{"compound": "gallium at the Σ13 (320)[001] symmetric tilt boundary of face-centered cubic Cu", "system": "solute on the Cu site 1.7 Å away from the interface plane, boundary area of 0.69 nm² per solute atom", "method": "r2SCAN", "remark": "this method missed its lab check", "segregation energy from a substitutional site in bulk Cu (negative if bound) [eV]": -0.11}